Computed values

When the Ge_Zn defect in zincblende ZnSe (charge-neutral) is calculated with PBEsol (partly with r²SCAN force constants) + T-matrix and Boltzmann transport (remark: the same calculation in r2SCAN missed its lab check; from a small supercell, whose images affect the defect strongly), the defect concentration for a 10% reduction in lattice thermal conductivity at 300 K is 3.4e+18 cm⁻³ and the defect concentration for a 50% reduction in lattice thermal conductivity at 300 K is 1.4e+20 cm⁻³.
We ran r²SCAN + T-matrix and Boltzmann transport on the Zn_i defect in beta-Ga2O3 in C2/m (+2 charge state, excluding phonon scattering by free carriers, isotropic average) (remark: this method missed its lab check on dopants that give free carriers; the defect's scattering is probably a little low) and found that its defect concentration for a 10% reduction in lattice thermal conductivity at 300 K is 2.1e+19 cm⁻³ and its defect concentration for a 50% reduction in lattice thermal conductivity at 300 K is 3.6e+20 cm⁻³.
We ran r²SCAN + T-matrix and Boltzmann transport on the Y_In defect in wurtzite InN (neutral defect, directionally averaged) (remark: this method missed its lab check) and found that its defect concentration for a 10% reduction in lattice thermal conductivity at 300 K is 2.6e+19 cm⁻³ and its defect concentration for a 50% reduction in lattice thermal conductivity at 300 K is 3.8e+20 cm⁻³.
We ran r²SCAN + T-matrix and Boltzmann transport on the O vacancy in Ga1 In1 O4 Zn1 in R3m (ordered configuration, O site (3 Ga, 1 Zn neighbors), charge state q = 0, isotropic average) (remark: this method missed its lab check; the real, disordered material conducts heat much less well; a lower structure may have been missed; this charge state may not be the stable one) and found that its defect concentration for a 10% reduction in lattice thermal conductivity at 300 K is 6.6e+19 cm⁻³.
We ran PBEsol (partly with r²SCAN force constants) + T-matrix and Boltzmann transport on Ru on In's site in bixbyite In2O3 in Ia-3 (S6-symmetric In site, charge +2, 3 unpaired electrons, no free-carrier scattering) (remark: the same calculation in r2SCAN missed its lab check on dopants that give free carriers; the defect's scattering is probably a little low; leaves out scattering by the defect's spin or reorientation; the change in the bonds probably reaches beyond the atoms calculated) and found that its defect concentration for a 10% reduction in lattice thermal conductivity at 300 K is 1.3e+20 cm⁻³.
We ran PBEsol (partly with r²SCAN force constants) + T-matrix and Boltzmann transport on substitutional vanadium on the silicon site in beta-Si3N4 in P6_3/m (+1 charge state, excluding phonon scattering by free carriers, isotropic average) (remark: the same calculation in r2SCAN missed its lab check on dopants that give free carriers; the defect's scattering is probably a little low; this method makes the pure crystal's conductivity far too high; a defect's relative effect may be much too large) and found that its defect concentration for a 10% reduction in lattice thermal conductivity at 300 K is 1.3e+19 cm⁻³ and its defect concentration for a 50% reduction in lattice thermal conductivity at 300 K is 1.8e+20 cm⁻³.
We ran PBEsol (partly with r²SCAN force constants) + T-matrix and Boltzmann transport on the As_O defect in monoclinic HfO2 in P2_1/c (mean over crystal directions, net defect charge +1, arsenic displaced on relaxation to a quasi-interstitial position by the empty threefold oxygen site, scattering by free electrons and holes omitted) (remark: the same calculation in r2SCAN missed its lab check on dopants that give free carriers; the defect's scattering is probably a little low; the host's anharmonic force constants fit less well than usual) and found that its defect concentration for a 10% reduction in lattice thermal conductivity at 300 K is 1.8e+19 cm⁻³ and its defect concentration for a 50% reduction in lattice thermal conductivity at 300 K is 2.9e+20 cm⁻³.
We ran r²SCAN + T-matrix and Boltzmann transport on the Mo_Zn defect in zincite (ZnO) (spin-1/2 defect with q = +3, phonon-electron scattering omitted, mean over crystal directions) (remark: this method missed its lab check on dopants that give free carriers; the defect's scattering is probably a little low; leaves out scattering by the defect's spin or reorientation) and found that its defect concentration for a 10% reduction in lattice thermal conductivity at 300 K is 4.9e+18 cm⁻³ and its defect concentration for a 50% reduction in lattice thermal conductivity at 300 K is 8.1e+19 cm⁻³.
When the As_Te defect in zincblende ZnTe (defect charge -1, carrier-phonon scattering not included) is calculated with r²SCAN + T-matrix and Boltzmann transport (remark: this method missed its lab check on dopants that give free carriers; the defect's scattering is probably a little low), the defect concentration for a 10% reduction in lattice thermal conductivity at 300 K is 1e+20 cm⁻³.
We ran r²SCAN + T-matrix and Boltzmann transport on the Ce_Ga defect in wurtzite GaN (+1 charge state, excluding phonon scattering by free carriers, isotropic average) (remark: this method missed its lab check on dopants that give free carriers; the defect's scattering is probably a little low) and found that its defect concentration for a 10% reduction in lattice thermal conductivity at 300 K is 2e+18 cm⁻³ and its defect concentration for a 50% reduction in lattice thermal conductivity at 300 K is 4.8e+19 cm⁻³.
We ran PBEsol (partly with r²SCAN force constants) + T-matrix and Boltzmann transport on Na on Ga's site in zinc-blende GaSb in F-43m (charge -2, Na relaxed off the site, like an interstitial beside a vacancy, no free-carrier scattering) (remark: the same calculation in r2SCAN missed its lab check on dopants that give free carriers; the defect's scattering is probably a little low; from a small supercell, whose images affect the defect strongly; the host's gap nearly or wholly closes in this functional) and found that its defect concentration for a 10% reduction in lattice thermal conductivity at 300 K is 1.5e+18 cm⁻³ and its defect concentration for a 50% reduction in lattice thermal conductivity at 300 K is 2.9e+19 cm⁻³.
We ran r²SCAN + T-matrix and Boltzmann transport on interstitial F in alpha-Al2O3 in R-3c (charge +1, no free-carrier scattering, averaged over directions) (remark: this method missed its lab check on dopants that give free carriers; the defect's scattering is probably a little low; may not be converged in the phonon mesh) and found that its defect concentration for a 10% reduction in lattice thermal conductivity at 300 K is 2.9e+19 cm⁻³ and its defect concentration for a 50% reduction in lattice thermal conductivity at 300 K is 4.2e+20 cm⁻³.